Crystal; Space group; Case; Functional; Remark; Result
HfN; Fm-3m; Cl trapped at a vacancy of N, Cl next to 6 Hf and 12 N; RPBE on rescaled r2SCAN geometries; "not checked against measurements; the small cell strains the interstitial, raising its energy"; "ZPE-uncorrected E_bind(Cl_i–vacancy) with attraction taken as positive 4.83 eV; Eb(Cl–vacancy) for interstitial Cl (positive = bound, incl. r²SCAN ZPE) 4.83 eV"
cubic metallic silver; Fm-3m; bound vacancy–chlorine pair, Cl adjacent to 12 Ag; DFT-r2SCAN; not checked against measurements; "ZPE-uncorrected E_bind(Cl_i–vacancy) with attraction taken as positive 2.87 eV; E_bind(Cl_i–vacancy) incl. ZPE (attraction positive) 2.89 eV"